Simulation summary

Formula; Symmetry; Case; Theory; Remark; Result
isolated neutral W–Bi diatomic system; -; lowest electronic state found, head-on collision, by centre-of-mass energy; scalar-relativistic ωB97M-V; "not checked against measurements; lacks spin-orbit coupling, which matters here"; "r_min at 1 eV 2.086 Å; r_min at 3 eV 1.998 Å; r_min at 10 eV 1.823 Å; r_min at 30 eV 1.597 Å; r_min at 100 eV 1.304 Å"
a-SiCN:H with 21 at.% H (modeled as Si46N32C26H28); -; one triplet O2 molecule; transition-state theory on r²SCAN+rVV10; "not checked against measurements; the glass is a bond-switching model; the search can miss sites where the gas takes an electron or reacts; for the intact gas, which may also react with the glass; may be too low, as a cell with no path isn't counted; uncertain by an order of magnitude or more; a real film may be far more permeable; in some cells another electronic state may be lower"; "log10 permeability in mol/(m s Pa) at 25 °C (dilute-gas limit, median of 3 cells) -35.4; log10 permeability in mol/(m s Pa) at 200 °C (dilute-gas limit, median of 3 cells) -28.0; log10 permeability in mol/(m s Pa) at 400 °C (dilute-gas limit, median of 3 cells) -24.2"
gas-phase dissociation RhCp(CO)2 → Rh(CO)2 + Cp; -; -; r²SCAN-D4//ωB97X-D3(BJ); not checked against measurements; bond cleavage energy at 0 K 3.73 eV
rutile TiO2; P42/mnm; P replacing Ti (PTi); DD-RSH-CAM; this method missed its lab check on levels; "ZPL energy for hole capture by the 0 charge state 3.15 eV; lattice reorganization energy λ (h⁺ capture, initial q = 0) 1.01 eV; ⟨ħω⟩ (h⁺ capture, initial q = 0) 79 meV; lower limit on the Huang–Rhys factor for hole capture by a center of charge 0 12.7; classical NMP hole-capture barrier (initial charge state 0) 1.14 eV; Eem (radiative h⁺ capture, initial charge 0) 2.14 eV"
gaseous SnMeF; -; name: fluoro(methyl)tin; B2GP-PLYP-D3(BJ)//ωB97X-D3(BJ); not checked against measurements; "vertical ionisation energy (VIE) 8.92 eV; adiabatic ionisation potential (AIP) 8.63 eV; vertical EA 0.75 eV; EA_adiab 0.87 eV; vertical photodetachment energy of the anion 0.93 eV"
aqueous speciation reaction [Hf(OH)4(H2O)2] + NH2OH = [Hf(NH2O)(OH)3(H2O)2] + H2O; -; ligand, in any protonation state: hydroxylamine; r²SCAN-D4/SMD//B3LYP-D4 with 12 explicit outer waters; not checked against measurements, and ωB97M-V/SMD's mean absolute error on binding constants is 1.8 log units; decadic logarithm of Keq at 25 °C 6.1
methylated amorphous SiO2 (a model of SiOCH), with 2.8 Si-CH3 and 1.4 OH per nm²; -; reaction O-H* + SiH2I2 → O-SiH2I* + HI, 1.45 nm² cell, gas at 10 Pa; transition-state theory on rev-vdW-DF2//r²SCAN+rVV10; "this method missed its lab check on sticking probabilities; one patch of a glass that a learned potential made; the slab may have a lower form"; "log₁₀ of the net reaction rate per surface site (s⁻¹) at 150 °C, side reactions ignored -6.8; log₁₀ of the net reaction rate per surface site (s⁻¹) at 250 °C, side reactions ignored -5.9; log₁₀ of the net reaction rate per surface site (s⁻¹) at 350 °C, side reactions ignored -5.2; log₁₀ of the net reaction rate per surface site (s⁻¹) at 450 °C, side reactions ignored -4.7"
SiF3CH3 adsorbed on the Si-terminated CoSi2(111) surface; -; -; optB88-vdW//rev-vdW-DF2; the same calculation in rev-vdW-DF2 missed its lab check; "ΔE_ads (negative for stable adsorption) -0.36 eV; formation energy (gas-phase reference states: CH4, SiH4, HF, H2) -4.38 eV"
α-Al2O3; R-3c; Sn on Al's site, charge 0, spin 1/2, about C3 symmetry, nucleus: O with 4 Al at 1.82 to 2.00 Å, 4.21 Å from the atom with the most spin, mean of 3 alike; HSE06; this charge is never the stable one; "¹⁷O principal hyperfine coupling constant (smallest in magnitude) -6.31 MHz; ¹⁷O HFC principal value Aii (second largest in magnitude) -6.37 MHz; largest-magnitude principal value of the ¹⁷O hyperfine tensor -9.07 MHz; core spin-polarisation contribution to A_iso(¹⁷O) 0.52 MHz"
gas-phase reaction MoO2 → MoO + O; -; -; ωB97M(2)//PBE0-D3(BJ); not checked against measurements; bond dissociation enthalpy at 298 K 643.9 kJ/mol
reaction Ru(chd)(CO)3* + O* → Ru(chd)(CO)2* + CO2* on Ru(0001); -; chd: 1,3-cyclohexadiene; optB88-vdW//rev-vdW-DF2; "the same calculation in rev-vdW-DF2 missed its lab check; only an estimate, as no saddle converged"; activation energy Ea (reference: reactants adsorbed separately) 1.44 eV
gallium zinc oxide (amorphous, 5 Ga per 1 Zn); -; "Zn atom (bonded to 5 O; 3.99 Å from the defect) at an O vacancy (charge +2; the missing O was bonded to 4 Ga; nearest metals Ga at 1.9 Å, Ga at 2.1 Å, Ga at 2.2 Å, Ga at 2.4 Å and Ga at 3.6 Å)"; HSE06 on r²SCAN geometries; "such values missed their lab check; a learned potential made the glass"; electric quadrupole interaction constant C_Q(⁶⁷Zn) 33.4 MHz
Ga⁻ + O channel of DEA to gaseous GaO; -; -; r²SCAN-D4//ωB97X-D3(BJ); "not checked against measurements; an atom's spin-orbit lowering may be too small"; thermochemical onset at 0 K 3.94 eV
LaNi2Ge2; I4/mmm; r2SCAN structure; LAK; -; "resistivity–mean free path product for transport along a, constant-λ approximation 12.1 ×10⁻¹⁶ Ω m²; ρλ along the c axis at constant λ 9.95 ×10⁻¹⁶ Ω m²; constant-mean-free-path ρλ (harmonic mean over the three principal axes) 11.3 ×10⁻¹⁶ Ω m²"
single Ta atom on suspended single-layer 1H-TaS2 with one V_S in the top face; -; where it lands from below; rev-vdW-DF2; -; "q_Bader(Ta) 1.19 e; Hirshfeld spin population of Ta, N↑ − N↓ 0.00 μ_B; spin moment of the whole cell (N↑ − N↓) 0 μ_B; shortest Ta–S distance d_min 2.27 Å; closest Ta-Ta contact 2.87 Å"
gallium zinc oxide (amorphous, 1 Ga per 1 Zn); -; "O atom (bonded to 2 Ga and 2 Zn; 3.66 Å from the defect) at interstitial H (charge +1; as a hydroxyl; nearest metals Ga at 2.2 Å, Zn at 2.4 Å, Zn at 2.5 Å, Zn at 2.6 Å and Ga at 2.7 Å)"; HSE06 on r²SCAN geometries; "such values missed their lab check; a learned potential made the glass"; C_Q(¹⁷O) 3.42 MHz